Computed values

r²SCAN predicts that W2MoC3 (R32) has a density of 13.32 g/cm³, an energy above competing phases of 0 meV/atom, a cohesive energy of 7.57 eV/atom and a states at Fermi level of 0.15 per eV per atom.

r²SCAN gives Ba4RhPdAg2 (Pm, monoclinic) a density of 6.20 g/cm³, a cohesive energy of 3.25 eV/atom and a states at Fermi level of 0.444 per eV per atom.

r²SCAN predicts that the (11-21) surface of HfPt5 (P-62m) has a surface energy of 1.92 J/m².

PBEsol predicts that Si: silicon with 1 Na added and 3 Si removed, in charge state −1, structure b5a6af has an energy from the start of -2.34 eV.

r²SCAN gives PrCo2Ga7 (I4/mmm, tetragonal) (remark: 4f moments left out) a net moment of 0.00 μB per atom.

r²SCAN gives the (110) surface of LaIrSi3 (I4mm) a work function of 4.01 eV.

r²SCAN predicts that Ba2RhPt2 (Cmce, orthorhombic) has a density of 10.21 g/cm³, a cohesive energy of 4.84 eV/atom and a states at Fermi level of 0.596 per eV per atom.

r²SCAN predicts that TaNi6Sn (Pmm2) has a net moment of 0.00 μB per atom.

r2SCAN+rVV10 predicts that Tl3SbO3 (Pc) has a density of 8.26 g/cm³ and a cohesive energy of 3.64 eV/atom.

r2SCAN+rVV10 gives ordered Cs0.75Rb0.25H (Im-3m, cubic) a volume of 25.6 Å³ per atom.

r²SCAN gives Rb3GaTe3 (C2/m, monoclinic) a net moment of 0.00 μB per atom.

TASK gives Cs2ThCl6 (Fm-3m, cubic) a computed excess of the least direct gap over the band gap in TASK of 0.00 eV.

r²SCAN gives CaThGe3 (P-4m2, tetragonal) a net moment of 0.00 μB per atom.

r²SCAN gives the (10-14) surface of calcite-type GaBO3 (R-3c) a surface energy of 0.87 J/m².

r²SCAN predicts that NaAlTi2O6 (R-3) has a mean surface energy of the equilibrium shape of 0.77 J/m², a share of the equilibrium shape on its main form of face of 42 %, a flatness of the equilibrium shape of 1.71, an elongation of the equilibrium shape of 1, a sphericity of the equilibrium shape of 0.87 and a formation energy of a 5 nm particle of -3.027 eV per atom.

r²SCAN gives In2BP3O12 (P63/m, hexagonal) a computed band gap of 4.86 eV.